First-principles data

## HgRu2P (Cmcm)
GGA-PBEsol results
ΔH_f: -0.20 eV/atom

## monoclinic Hf₂IrPdSi₂ (P2₁/c), 2 + 2 superlattice
DFT-LDA results
remark: doubtful: it includes the strain energy of another functional's geometry
ΔH_f: -1.10 eV/atom

## LaRh2Si2O (I4/mmm)
SCAN results
remark: doubtful: it includes the strain energy of another functional's geometry
ΔH_f: -1.63 eV/atom

## In3P2As (I-4m2)
GGA-PBEsol results
ΔH_f: -0.19 eV/atom